Calculations on a neutral S-on-Se antisite (site 4 of 5) in W4MoS5Se5 (Cm) (30-atom cell, from the pure elements) with GGA-PBEsol (remark: doubtful: it includes the strain energy of another functional's geometry) yield an E<sub>f</sub> of -0.68 eV. Calculations on TaWSi<sub>4</sub> (100) (C2/m, monoclinic) (8.0 Å film) with GGA-PBE yield a density of states N(E) averaged over approximately E<sub>F</sub> ± 0.2 eV of 0.527 states/eV per atom. With PBE0@PBE, we obtain for HfO2 (P42/nmc) a calculated largest E<sub>g</sub> near the Fermi energy of 7.207 eV and a calculated gap between the highest occupied and lowest unoccupied levels of 7.207 eV. As measured, HfO2 (phase not stated) has a band gap of 5.5 eV (approximate). Calculations on rock-salt scandium nitride (110) (6.3 Å film) with GGA-PBEsol yield an IP of 3.49 eV. With GGA-PBEsol, we obtain for a neutral missing Al atom (v<sub>Al</sub>) (site 4 of 4) in TaNb<sub>2</sub>Al<sub>9</sub> (Immm, orthorhombic) (36-atom cell) a density of states N(E) averaged over approximately E<sub>F</sub> ± 0.4 eV of 0.315 states/eV per atom. Calculations on a neutral missing Al atom (v<sub>Al</sub>) (next to 9 Al and 5 Ru) in Ru<sub>2</sub>Al<sub>3</sub> (I4/mmm, tetragonal) (25-atom cell) with r²SCAN yield a mean outward relaxation of the nearest neighbours around the defect of -0.031 angstrom and a maximum host-atom displacement Δr<sub>max</sub> of 0.203 angstrom. Calculations on a neutral missing Ti atom (v<sub>Ti</sub>) (site 1 of 2) in HfZrTi<sub>4</sub>N<sub>6</sub> (C2/m, monoclinic) (24-atom cell, from the pure elements) with r²SCAN yield an E<sub>f</sub> of 3.25 eV. Calculations on Ba2HfZrO6 (P4/mmm) with GGA-PBEsol yield a unit-cell parameter a of 4.164 angstrom and a c lattice constant of 8.330 angstrom. Calculations on MoRuP (10-10) (P-62m, hexagonal) (15.7 Å film) with r2SCAN+rVV10 (remark: doubtful: it includes the strain energy of another functional's geometry) yield a surface energy per unit area of 2.96 J/m². Calculations on Cl substituting for O (next to 1 Si and 2 Sn) in Sn3SiO8 (Cmmm) (1 in 16) with revPBE+D3(BJ) (remark: doubtful: it includes the strain energy of another functional's geometry) yield a ΔE<sub>sub</sub> of 3.79 eV. With GGA-PBE, we obtain for a neutral missing Si atom (v<sub>Si</sub>) (next to 2 Si and 2 Sn) in SnSi<sub>2</sub> (Cm, monoclinic) (30-atom cell, Sn-rich) an E<sub>f</sub> of 2.55 eV. Calculations on BeZnO<sub>2</sub> (P3m1, trigonal) with LDA yield a cell volume per atom of 9.0 Å³/atom. With AM05, we obtain for Bi substituting for Ti in TiHfCN (I-4m2) (1 in 8) (remark: doubtful: it includes the strain energy of another functional's geometry) a ΔE<sub>sub</sub> of 7.40 eV. With HSE06, we obtain for Li<sub>3</sub>LaPSb (11-20) (P3m1, trigonal) (8.9 Å film) an IP of 4.13 eV. Calculations on a neutral Li interstitial defect (Li<sub>i</sub>) in magnesium oxide (I4/mmm, tetragonal) (under -1.2% of biaxial strain in the (001) plane, 32-atom cell, Mg-rich) with MACE-MPA-0 (machine-learned potential) yield an E<sub>f</sub> of 3.06 eV. Calculations on a 2D sheet of Sn<sub>2</sub>SSe (Pmc2<sub>1</sub>, orthorhombic) (1 layer) with rev-vdW-DF2 yield an average distance from each atom to its closest neighbor of 2.655 angstrom, a vertical height h between the lowest and highest atoms of 2.875 angstrom, a unit-cell parameter a of 4.158 angstrom and a lattice constant b of 4.329 angstrom. With PET-OMAD-S (machine-learned potential), we obtain for a neutral missing Ga atom (v<sub>Ga</sub>) (site 1 of 6) in Ga<sub>6</sub>N<sub>3</sub>P<sub>2</sub>As (P1, triclinic) (24-atom cell, from the pure elements) an E<sub>f</sub> of 1.73 eV. With PET-MAD-S 1.6 (machine-learned potential), we obtain for Bi substituting for Ta in TaWS4 (P-6m2) (1 in 4) (remark: doubtful: it includes the strain energy of another functional's geometry) a ΔE<sub>sub</sub> of 5.27 eV. Calculations on a film with its surfaces parallel to the (001) planes of zirconium germanate (about 10 Å thick, with S for the outermost O) with PBE0@PBE yield an IP of 6.95 eV. With GGA-PBEsol, we obtain for the (100) surface of monoclinic CoGe (C2/m) (17.1 Å film) a surface energy per unit area of 2.02 J/m². Calculations on the (11-20) surface of KCaCO3F (P-6m2) (12.9 Å film) with HSE06@PBE yield an E<sub>vac</sub> − E<sub>CBM</sub> of 1.48 eV. With PBE+D3(BJ), we obtain for a neutral Te vacancy in trigonal Te (P3121) (27-atom cell, from the pure elements) (remark: doubtful) an E<sub>f</sub> of 0.81 eV. When Te (P3121) is measured, the vacancy formation energy is 0.8 eV (single crystal, approximate, from quenched-in acceptor concentration attributed to vacancies, quenching). Calculations on a sheet of PbSe (Cmcm) (2 layers) with LDA yield a cleaving energy of 0.39 J/m². Calculations on a neutral O interstitial defect (O<sub>i</sub>) in Ti<sub>5</sub>Ge<sub>3</sub> (P6<sub>3</sub>/mcm, hexagonal) (32-atom cell, Ge-rich) with GGA-PBEsol yield an E<sub>f</sub> of -5.72 eV. Calculations on HfTiSSe<sub>3</sub> (P3m1, trigonal) with GGA-PBE yield a density of states N(E) averaged over approximately E<sub>F</sub> ± 0.4 eV of 0.201 states/eV per atom. With GGA-PBEsol, we obtain for a 2D sheet of Pb<sub>8</sub>SeS<sub>7</sub> (remark: doubtful: the cell and its end members may not have kept one structure) an enthalpy of mixing from the two-dimensional end members PbSe and PbS of the same structure type of 2.742 meV per atom. With GGA-PBE, we obtain for W<sub>3</sub>Mo<sub>2</sub>Si<sub>10</sub> (Fmmm, orthorhombic) an E<sub>f</sub> of -0.40 eV per atom. Calculations on a neutral missing W atom (v<sub>W</sub>) in NbWS<sub>3</sub>Se (P3m1, trigonal) (24-atom cell, from the pure elements) with r²SCAN (remark: doubtful: it includes the strain energy of another functional's geometry) yield an E<sub>f</sub> of 5.29 eV. Calculations on P at the O position (P<sub>O</sub>) (site 1 of 4) in GeSiO<sub>4</sub> (P2<sub>1</sub>, monoclinic) (1 in 16) with GGA-PBEsol yield a net spin magnetic moment per cell of 1 μ_B and a maximum local spin moment of 0.357 μ_B. Calculations on MnCu (10-10) (R-3m, rhombohedral) (3.5 Å film) with PET-MAD-S 1.6 (machine-learned potential) yield a surface energy per unit area of 2.45 J/m². Calculations on V2CoNiSi2 (P-4m2) with GGA-PBE yield a maximum local spin moment of 0.317 μ_B. With PET-OMat-S (machine-learned potential), we obtain for AgCoNiAl<sub>3</sub> (11-20) (P3m1, trigonal) (4.2 Å film) a surface energy per unit area of 1.23 J/m².